strontium zirconium selenide in Pnma, uniaxial [001] strain of +1% / DFT-r2SCAN / mean electron mass 0.60 electron masses
titanium nitride bromide in R-3m, (0001) biaxial strain, ε = -0.75% / HSE12 / computed band gap 1.7 eV
YSc2SnC in P4/mmm / MACE-MPA-0 (machine-learned potential) / elastic constant C44 62.42 GPa / Poisson's ratio (Hill average) 0.200 / longitudinal speed of sound in a polycrystal 5.984 km/s / transverse speed of sound in a polycrystal 3.663 km/s / elastic Debye temperature 441.8 K
Fe5Ni6Al in Immm / DFT-PBEsol / density of states within about 0.4 eV of the Fermi level 0.795 states/eV per atom / spin polarisation near the Fermi level -33.09 % / largest spin moment on one atom 2.661 μB
WCr2PtN in P4/mmm / WC / net moment 0.0 μB per atom
C12H12N2Se2 in P-1, P = 3 GPa / r2SCAN+D3(BJ) (remark: doubtful) / hole mass (harmonic mean over directions) 1.439 m_e
La2Ni4ZnGa3 in P-4m2, -2.4% uniaxial strain along [110] / DFT-PBEsol / density of states within about 0.2 eV of the Fermi level 0.772 states/eV per atom / uniaxial stress, positive in tension -0.214 GPa
C18H14O2Se2 in P-1, +1.5% (010) biaxial strain, out-of-plane dimension fixed / rVV10 (remark: doubtful) / mean electron mass 1.18 electron masses
Sr2ScIn3O8 in R-3m / r2SCAN+rVV10 / energy of formation -2.6 eV per atom
Ti2NbCo6Ni3 in R3m, (11-20) biaxial strain, ε = +1% / DFT-r2SCAN / density of states within about 0.4 eV of the Fermi level 0.958 states/eV per atom / energy relative to the unstrained cell 3.139 meV/atom / mean in-plane stress, positive in tension 4.291 GPa
CdCu8 in I4/mmm / DFT-PBEsol / volume 12 Å³ per atom
CaBiS2Br in C2/m / DFT-HSE06 / computed smallest direct gap 2.936 eV
TaPt2Pd in Pmmn, (001) biaxial strain, ε = +0.8% / DFT-r2SCAN / lattice constant a 4.613 Å / lattice constant b 5.605 Å / lattice constant c 4.836 Å / density 18.00 g/cm³ / mean distance to the nearest neighbour 2.759 Å / shortest distance from Ta to its first shell of neighbours 2.756 Å
AgCu2PS4 in I-42m / N12 / computed smallest direct gap 1.810 eV
C14H14N4O6 in P-1, +1.5% uniaxial strain along [100] / rVV10 (remark: without LO-TO splitting) / top optical phonon 3319 cm⁻¹
Sr2Cr3As2O2 in I4/mmm, spin-paired calculation / WC (remark: doubtful: it includes the strain energy of another functional's geometry) / energy relative to the ferromagnetic start 360.4 meV per Cr atom
RhNi3Ag2 in Amm2 / PET-OMat-S (machine-learned potential) (remark: without LO-TO splitting) / top optical phonon 231 cm⁻¹
YIrGe2 in Cmcm / v2-sregTM / density of states within about 0.2 eV of the Fermi level 0.426 states/eV per atom
SrNi2Ga2 in I4/mmm / OFR2 (remark: doubtful: it includes the strain energy of another functional's geometry) / energy of formation -0.4 eV per atom
MgPb3Se2Te2 in Cmmm / BEEF-vdW (remark: doubtful) / mean electron mass 0.25 electron masses
Nb3VAs4Te4 in C2, at 2 GPa / DFT-HSE06 / net moment 0.2 μB per atom
Pb3Te2Br2 in C2/m, +1.5% (001) biaxial strain, out-of-plane dimension fixed / DFT-HSE06 / onset of strong absorption (10 per μm) 2.188 eV / reflectance at 589 nm 36.98 % / refractive index at 589 nm 4.083 / extinction coefficient at 589 nm 0.279 / refractive index at 193 nm 0.863 / extinction coefficient at 193 nm 1.268
La6UO12 in R-3 / HISS / computed band gap 4.5 eV
Ca2Cu3As in R-3m / DFT (LDA) / density of states within about 0.2 eV of the Fermi level 0.559 states/eV per atom